DFT results

Crystal & Space group & Theory & Remark & Result \\
\hline
monoclinic nickel orthoarsenate & - & HSE06 & - & maximum magnitude of the atomic-sphere moment μ(Ni) 1.72 μ_B \\
Pt2Mg4Sr & P4_2/mnm & r²SCAN & - & spectral reflectance R(λ) at 450 nm 57 %; spectral reflectance R(λ) at 550 nm 67 %; spectral reflectance R(λ) at 633 nm 68 %; spectral reflectance R(λ) at 650 nm 69 % \\
Tl2TbScTe4 & P2/m & HSE06 & 4f levels left out & computed smallest direct gap 0.72 eV \\
Fe3Ir2Pt & P4/mmm & r²SCAN & - & bulk resistivity times mean free path along the axis where the product is largest 19.1 ×10⁻¹⁶ Ω m² \\
GdLi4SbO6 & C2 & r²SCAN & - & saturation magnetization 0.62 T \\
ZnCuTi2 & P4/mmm & r²SCAN & - & magnetic moment 0.00 μB/atom \\
ScRbPo2 & R-3m & r2SCAN+rVV10 shifted to the HSE06 gap & - & ordinary refractive index at 589 nm 3.90; index of refraction along c at a wavelength of 589 nm 2.99 \\
CuCe2O2Se2 & P4_2/nmc & r²SCAN & - & m(Ce) 0.56 μ_B; m(Cu) -0.06 μ_B; m(O) -0.03 μ_B; m(Se) -0.04 μ_B \\